DFT results

Within r²SCAN, ScPd₂Zn (space group #139) is found to have a K0 of 140 GPa.

Within r²SCAN, VNiAs (space group Pnma) is found to have a shear modulus of elasticity of 77.2 GPa, a Young's modulus E of 198 GPa, a Poisson ratio (ν) of 0.28, a crystallographic density Dx of 7.72 g cm⁻³, a hydrostatic bulk modulus of 153 GPa and a universal anisotropic index of 0.12.

Mn₂Pd₉As (space group #123) was studied in r²SCAN, where its orbital-resolved DOS at EF for Mn 3d (eV⁻¹ per Mn atom) equals 0.18, its orbital-resolved DOS at EF for Pd 4d (eV⁻¹ per Pd atom) equals 0.69, its orbital-resolved DOS at EF for As 4s (eV⁻¹ per As atom) equals 0.035 and its orbital-resolved DOS at EF for As 4p (eV⁻¹ per As atom) equals 0.37.

BaCu₂GaSn (space group #129) was studied in r²SCAN, where its 5p orbital population per Ba atom (occupied states) equals 6.0, its occupied Ba 5p band center relative to the Fermi level equals -13.53 eV, its 3d orbital population per Cu atom (occupied states) equals 9.7, its occupied Cu 3d band center relative to the Fermi level equals -3.16 eV, its 4s orbital population per Ga atom (occupied states) equals 1.5 and its occupied Ga 4s band center relative to the Fermi level equals -6.33 eV.